r2SCAN+U predicts that triclinic V2O3 (vanadium trioxide) (space group P1, triclinic) has an electron density of states mass of 11 m_e, an effective density of conduction states at 300 K of 8.5e+20 per cm³, a distance to the next conduction band of its spin of 0.02 eV, a hole mass of 17 m_e, a hole density of states mass of 13 m_e and an effective density of valence states at 300 K of 1.2e+21 per cm³. r2SCAN+rVV10 shifted to the HSE06 gap predicts that NaTc12Br25 (space group P-1) has a refractive index at long wavelengths of 2.69, an electronic permittivity of 7.24, a refractive index at 589 nm of 3.02, a birefringence at long wavelengths of 0.083, a birefringence at 589 nm of 0.306 and an onset of direct absorption at 1 per μm of 1.89 eV. r2SCAN gives tetragonal TaMo5 (space group P4/mmm, tetragonal) an absorption of a small sphere in water (400 to 700 nm) of 9.7 μm²/μm³ and an absorption of a small sphere in water (700 to 1350 nm) of 4.0 μm²/μm³. r2SCAN gives KBa2Al2F11 (space group I4/mmm) an electron mass (in the ab plane) of 0.63 m_e and an electron mass (along c) of 0.59 m_e. r2SCAN predicts that monoclinic Y2WCrSi2C (space group Cm, monoclinic) has a Curie temperature of 123 K, a mean field temperature of 201 K, a Curie Weiss temperature of 201 K and a magnon bandwidth of 248 meV. r2SCAN+rVV10 gives monoclinic Cs4As2O5 (space group Cm, monoclinic) an electrons per atom (filled shells, O 2p) of 5.1 and a band centre from the valence band top (filled shells, O 2p) of -2.43 eV. r2SCAN gives hexagonal LaPdPt4 (space group P-6m2, hexagonal) a field gradient Vzz (La) of 12.0 ×10²¹ V/m², a field gradient's asymmetry (La) of 0.00, a quadrupole coupling size (La) of 59.6 MHz, a highest NQR line (La) of 12.8 MHz, a field gradient Vzz (Pd) of -7.55 ×10²¹ V/m² and a field gradient's asymmetry (Pd) of 0.00. r2SCAN predicts that cubic ScPtCuAl (space group F-43m, cubic) has a plasma frequency of 5.34 eV, a rms Fermi velocity of 6.24 ×10⁵ m/s and a resistivity times mean free path of 11.1 ×10⁻¹⁶ Ω m². r2SCAN+rVV10 predicts that tetragonal SrSn3Te4 (space group P4/mmm, tetragonal) has a mean electron effective mass of 0.16 m_e. r2SCAN predicts that La2AgZn7 (space group P-4m2) has a states at the Fermi level per eV per atom of its element (La 5d) of 1.96, a states at the Fermi level per eV per atom of its element (La 4f) of 0.12, a states at the Fermi level per eV per atom of its element (Ag 4d) of 0.059 and a states at the Fermi level per eV per atom of its element (Zn 3d) of 0.012. r2SCAN+rVV10 shifted to the HSE06 gap predicts that monoclinic GeAsP (space group P21, monoclinic) has a refractive index at long wavelengths of 3.45, an electronic permittivity of 11.9, a refractive index at 589 nm of 4.26, a birefringence at long wavelengths of 0.121, a birefringence at 589 nm of 0.123 and an onset of direct absorption at 1 per μm of 1.92 eV. r2SCAN gives orthorhombic Y2PdSi3 (space group Fmmm, orthorhombic) a bulk modulus of 109 GPa. r2SCAN gives La2ScCo9 (space group R-3m) a plasma frequency of 2.99 eV, a rms Fermi velocity of 2.50 ×10⁵ m/s, a resistivity times mean free path of 17.4 ×10⁻¹⁶ Ω m², a lowest plasma frequency of 2.95 eV, a highest plasma frequency of 3.01 eV and a resistivity times mean free path along best axis of 16.0 ×10⁻¹⁶ Ω m². r2SCAN+rVV10 gives monoclinic Li2SrCdCl6 (space group C2/c, monoclinic) a quadrupole coupling size (Sr) of 25.3 MHz, a highest NQR line (Sr) of 4.20 MHz, a field gradient Vzz (Cd) of 5.53 ×10²¹ V/m² and a field gradient's asymmetry (Cd) of 0.79. r2SCAN+U predicts that orthorhombic MnVF5 (space group Immm, orthorhombic) has a distance to the next valence band of its spin of 0.04 eV. r2SCAN+rVV10 predicts that SrYAgTe2S (space group Cmcm) has a nearest neighbours (Ag–S) of 2.57 Å, a nearest neighbours (Ag–Te) of 2.76 Å, a nearest neighbours (Y–S) of 2.86 Å and a nearest neighbours (Sr–S) of 3.08 Å. r2SCAN+rVV10 predicts that tetragonal Cs2HfBr4F2 (space group I4/mmm, tetragonal) has a distance to the next valence band of 0.23 eV. r2SCAN predicts that hexagonal Y3Mg3IrCuAu (space group P-6, hexagonal) has a states at the Fermi level of 0.87 per eV per atom. r2SCAN gives orthorhombic Gd2(CN2)NI (space group Cmmm, orthorhombic) a volume of 18 Å³/atom. r2SCAN predicts that monoclinic Ag2Zn3Al2 (space group C2/m, monoclinic) has a unscreened plasma energy of free electrons of 7.19 eV, a least unscreened plasma energy over polarisations of 5.93 eV, a lowest plasmon of 11.92 eV, a plasmonic quality −ε1/ε2 at 633 nm of 0.78, a sunlight absorbed by an opaque piece of 22 % and a daylight through a 10 nm film of 13 %. r2SCAN+U gives orthorhombic BiCrTaO6 (space group Cmm2, orthorhombic) a gap slope with pressure of 3.8 meV/GPa, a calculated gap slope with log volume of -0.72 eV, a calculated least direct gap slope with log volume of -2.21 eV, a log moment slope with log volume of 0.23 and a hydrostatic bulk modulus of 190 GPa. r2SCAN+rVV10 predicts that tetragonal KTl2VSe4 (space group I-42m, tetragonal) has a nearest neighbours (V–Se) of 2.28 Å, a nearest neighbours (Tl–Se) of 3.11 Å and a nearest neighbours (K–Se) of 3.28 Å. r2SCAN predicts that hexagonal CuZn15 (space group P-6m2, hexagonal) has a width of hyperbolic range of 0.00 eV and a mean interband ε2 from 800 to 2500 nm of 30. r2SCAN+rVV10 gives K2Au2P2Se6 (space group C2/m) a mean Bader basin volume (K) of 21.6 Å³, a mean Bader basin volume (Au) of 29.1 Å³, a mean Bader basin volume (P) of 14.7 Å³ and a mean Bader basin volume (Se) of 31.4 Å³. r2SCAN+U predicts that trigonal YCr2O6 (space group P-31m, trigonal) has a density of 4.72 g/cm³. r2SCAN predicts that monoclinic AgAlSi2O6 (space group C2/c, monoclinic) has a bulk over shear modulus of 2.63, a longitudinal sound speed of 4.79 km/s, a transverse sound speed of 2.41 km/s, a mean sound speed of 2.70 km/s, a Debye temperature of 341 K and a minimum lattice thermal conductivity of 0.96 W/(m K). r2SCAN predicts that tetragonal Mg2Ir (space group I4/mcm, tetragonal) has a colour CIELAB (L*) of 71, a colour CIELAB (a*) of 3, a colour CIELAB (b*) of 6 and a colour CIELAB (C*) of 6. r2SCAN+U predicts that tetragonal Mn2HfGe4O12 (space group P4/nbm, tetragonal) has a volume of 12 Å³/atom. r2SCAN predicts that monoclinic Cu2Ag3Zn7 (space group P2/m, monoclinic) has a permittivity at 633 nm (ε1) of -19 and a permittivity at 633 nm (ε2) of 21. r2SCAN predicts that monoclinic BaPbCr2O8 (space group C2/m, monoclinic) has a mean Bader charge (Ba) of 1.71 e, a mean Bader charge (Pb) of 1.60 e, a mean Bader charge (Cr) of 2.18 e and a mean Bader charge (O) of -0.96 e. r2SCAN+rVV10 gives cubic Cs2KIrI6 (space group Fm-3m, cubic) a calculated band gap of 1.7 eV. HSE06 gives triclinic Rb3H3As2O8 (space group P1, triclinic) a calculated least direct gap of 5.79 eV and a calculated band gap with spin-orbit coupling of 5.79 eV.